DFT results

Calculations on tricarbonyl(1,3-cyclohexadiene)ruthenium adsorbed on a full inhibitor layer of 3-hexyne (bound by hexyne → C6H9* + ½ H2; 2.8 per nm²) on clean TiN(100) (slab cell with a surface area of 1.78 nm²) with r²SCAN+rVV10 (remark: not checked against measurements) yield a molecular E_ads, negative for exothermic adsorption of -0.58 eV. With rev-vdW-DF2//r²SCAN+rVV10, we obtain for the reaction Ru(PhEt)(Et-chd·H)* + H2 → RuH(PhEt)(Et-chd·H)* + H* (with that H on an atom that held the fragment) on a-HfO2 (OH coverage 6.7 nm⁻²) after O-H(surf) + Ru(PhEt)(Et-chd)(g) → O-Ru(PhEt)(Et-chd·H)(surf) (slab cell with a surface area of 1.19 nm²) (remark: not checked against measurements; one patch of a glass that a learned potential made; the precursor's own reaction is doubtful) an energy of the adsorbed products relative to the separated reactants of 1.12 eV.